reaction MoH2(Cp)* → MoH(Cp)* + H* on Mo(110) by rev-vdW-DF2 => Mo-H distance in the transition state (breaking bond) 2.98 Å, magnitude of the transition state's imaginary frequency (rigid slab) 646 cm-1, net Bader charge on the adsorbate in the transition state -0.65 e, zero-point correction to the forward barrier -0.05 eV